When an O atom (neighbours In at 2.12 Å (which has 4 O), Ga at 2.12 Å (6 O), In at 2.13 Å (6 O), In at 2.42 Å (6 O); 2.21 Å from the defect) at an O vacancy (charge +2; the missing O was bonded to 3 In and 1 Ga; nearest metals In at 2.1 Å, Ga at 2.3 Å, In at 2.5 Å, In at 3.0 Å and Ga at 3.3 Å) in InGaZnO4 in the amorphous phase is calculated with r2SCAN with a full core hole (remark: such values missed their lab check; a learned potential made the glass; includes a lasting rearrangement of the glass), the O K-edge onset energy relative to that of the same atom in the defect-free cell is -0.24 eV and the O K-edge XANES centroid shift (same atom, with defect minus without) is -0.38 eV. When an O atom (of a hydroxyl; neighbours In at 2.10 Å (which has 6 O), In at 2.20 Å (6 O), In at 2.27 Å (6 O); H at 1.037 Å; 1.04 Å from the defect) at interstitial H (charge +1; as a hydroxyl; nearest metals In at 2.5 Å, In at 2.6 Å, In at 2.8 Å, In at 2.9 Å and In at 2.9 Å) in amorphous In-Ga-Zn oxide (In:Ga:Zn = 10:1:1) is calculated with r2SCAN with half a core hole (remark: such values missed their lab check; a learned potential made the glass; the structure isn't a minimum in HSE06; includes a lasting rearrangement of the glass), the O K-edge onset energy relative to that of the same atom in the defect-free cell is 1.17 eV and the O K-edge XANES centroid shift (same atom, with defect minus without) is 1.17 eV. When an O atom (neighbours Ga at 1.83 Å (which has 4 O), Zn at 1.92 Å (4 O), Zn at 1.92 Å (4 O); 3.5 Å from the defect) at an O vacancy (charge 0; the missing O was bonded to 2 In and 1 Ga; nearest metals Ga at 1.6 Å, In at 1.7 Å, In at 2.2 Å, Zn at 2.7 Å and Ga at 2.7 Å) in amorphous In-Ga-Zn oxide (In:Ga:Zn = 1:3:2) is calculated with LAK with a full core hole on r2SCAN geometries (remark: such values missed their lab check; a learned potential made the glass), the O K-edge onset energy relative to that of the same atom in the defect-free cell is 0.04 eV and the O K-edge XANES centroid shift (same atom, with defect minus without) is 0.38 eV. We ran r2SCAN with half a core hole on an O atom (of a hydroxyl; neighbours Ga at 1.92 Å (which has 5 O), Zn at 2.07 Å (4 O), In at 2.52 Å (5 O); H at 0.992 Å; 0.99 Å from the defect) at interstitial H (charge +1; as a hydroxyl; nearest metals Zn at 2.3 Å, Ga at 2.4 Å, Zn at 2.7 Å, In at 2.8 Å and Ga at 2.9 Å) in amorphous indium gallium zinc oxide with an atomic ratio of In:Ga:Zn = 3:1:2 (remark: such values missed their lab check; a learned potential made the glass) and found that its O K-edge onset energy relative to that of the same atom in the defect-free cell is 2.52 eV and its O K-edge XANES centroid shift (same atom, with defect minus without) is 1.25 eV. We ran r2SCAN with a full core hole on an O atom (neighbours Ga at 1.90 Å (which has 4 O), Ga at 2.00 Å (4 O), Ga at 2.12 Å (4 O), Ga at 2.14 Å (5 O); 2.28 Å from the defect) at an O vacancy (charge 0; the missing O was bonded to 3 Ga; nearest metals Ga at 1.5 Å, Ga at 1.7 Å, Ga at 2.0 Å, Ga at 2.8 Å and Ga at 3.1 Å) in Ga2O3 in the amorphous phase (remark: such values missed their lab check; a learned potential made the glass) and found that its O K-edge onset energy relative to that of the same atom in the defect-free cell is -0.39 eV and its O K-edge XANES centroid shift (same atom, with defect minus without) is -0.24 eV. We ran r2SCAN with half a core hole on an O atom (neighbours Zn at 1.91 Å (which has 3 O), Zn at 2.00 Å (4 O), Zn at 2.01 Å (4 O), In at 2.14 Å (5 O); 3.08 Å from the defect) at an O vacancy (charge +2; the missing O was bonded to 2 In and 2 Zn; nearest metals In at 2.2 Å, Zn at 2.5 Å, Zn at 2.5 Å, In at 2.7 Å and In at 3.2 Å) in amorphous In-Zn-O with In:Zn = 1:3 (remark: such values missed their lab check; a learned potential made the glass) and found that its O K-edge onset energy relative to that of the same atom in the defect-free cell is 0.23 eV and its O K-edge XANES centroid shift (same atom, with defect minus without) is 0.07 eV. We ran r2SCAN with a full core hole on an O atom (neighbours Zn at 1.96 Å (which has 4 O), Zn at 1.99 Å (4 O), In at 2.05 Å (5 O); 3.53 Å from the defect) at an O vacancy (charge 0; the missing O was bonded to 2 In and 1 Ga; nearest metals Ga at 1.5 Å, In at 1.8 Å, Zn at 3.2 Å, In at 3.3 Å and Zn at 3.4 Å) in amorphous indium gallium zinc oxide with an atomic ratio of In:Ga:Zn = 5:1:6 (remark: such values missed their lab check; a learned potential made the glass; includes a lasting rearrangement of the glass) and found that its O K-edge onset energy relative to that of the same atom in the defect-free cell is 0.50 eV and its O K-edge XANES centroid shift (same atom, with defect minus without) is 0.03 eV. We ran r2SCAN with a full core hole on an O atom (neighbours Ga at 1.93 Å (which has 4 O), In at 2.08 Å (5 O), In at 2.22 Å (6 O), In at 2.32 Å (6 O); 2.05 Å from the defect) at an O vacancy (charge +2; the missing O was bonded to 4 In; nearest metals In at 2.1 Å, In at 2.2 Å, In at 2.5 Å, In at 2.7 Å and Ga at 3.7 Å) in amorphous In-Ga oxide (In:Ga = 1:1) (remark: such values missed their lab check; a learned potential made the glass) and found that its O K-edge onset energy relative to that of the same atom in the defect-free cell is 0.13 eV and its O K-edge XANES centroid shift (same atom, with defect minus without) is -0.13 eV. When an O atom (neighbours Ga at 1.81 Å (which has 4 O), Zn at 1.92 Å (4 O), In at 2.23 Å (5 O); 3.45 Å from the defect) at an O vacancy (charge 0; the missing O was bonded to 2 In and 2 Zn; nearest metals In at 1.7 Å, In at 2.2 Å, Zn at 2.2 Å, Zn at 2.6 Å and In at 3.4 Å) in amorphous indium gallium zinc oxide with an atomic ratio of In:Ga:Zn = 4:2:3 is calculated with r2SCAN with a full core hole (remark: such values missed their lab check; a learned potential made the glass), the O K-edge onset energy relative to that of the same atom in the defect-free cell is -0.49 eV and the O K-edge XANES centroid shift (same atom, with defect minus without) is 0.42 eV. When an O atom (neighbours Ga at 1.95 Å (which has 4 O), In at 2.10 Å (6 O), In at 2.12 Å (6 O); 3.27 Å from the defect) at an O vacancy (charge 0; the missing O was bonded to 1 Ga and 2 Zn; nearest metals Ga at 1.6 Å, Zn at 1.7 Å, Zn at 1.7 Å, Zn at 3.0 Å and Zn at 3.2 Å) in amorphous indium gallium zinc oxide with an atomic ratio of In:Ga:Zn = 5:1:3 is calculated with LAK with a full core hole on r2SCAN geometries (remark: such values missed their lab check; a learned potential made the glass), the O K-edge onset energy relative to that of the same atom in the defect-free cell is -0.23 eV and the O K-edge XANES centroid shift (same atom, with defect minus without) is 0.11 eV. When a hydroxyl's O at interstitial H (charge +1) in amorphous indium gallium zinc oxide with an atomic ratio of In:Ga:Zn = 1:1:2 is calculated with r2SCAN with half a core hole (remark: such values missed their lab check; a learned potential made the glass; some sites include a lasting rearrangement of the glass), the avg. O K-edge XAS ΔE_onset (3 sites bonded to 1 Ga + 1 Zn, ref. same atom without defect) is 2.13 eV, the avg. O K-edge XAS ΔE_onset (4 sites bonded to 2 In + 1 Zn, ref. same atom without defect) is 2.17 eV, the avg. O K-edge XAS ΔE_onset (3 sites bonded to 1 In + 2 Zn, ref. same atom without defect) is 2.24 eV, the first-moment (centroid) shift ΔE of the O K-edge absorption versus the same atom in the defect-free host, mean for 16 sites is 1.38 eV, the first-moment (centroid) shift ΔE of the O K-edge absorption versus the same atom in the defect-free host, lowest of 16 sites is 0.86 eV and the O K-edge absorption centroid shift relative to the same atom without the defect, maximum over 16 sites is 1.77 eV. We ran r2SCAN with half a core hole on an O atom (of a hydroxyl; neighbours Zn at 2.05 Å (which has 4 O), Zn at 2.05 Å (4 O), Zn at 2.15 Å (4 O); H at 0.987 Å; 0.99 Å from the defect) at interstitial H (charge +1; as a hydroxyl; nearest metals Zn at 2.5 Å, Zn at 2.5 Å, Zn at 2.6 Å, Zn at 2.7 Å and Ga at 3.2 Å) in amorphous indium gallium zinc oxide with an atomic ratio of In:Ga:Zn = 1:1:4 (remark: such values missed their lab check; a learned potential made the glass) and found that its O K-edge onset energy relative to that of the same atom in the defect-free cell is 2.14 eV and its O K-edge XANES centroid shift (same atom, with defect minus without) is 1.17 eV.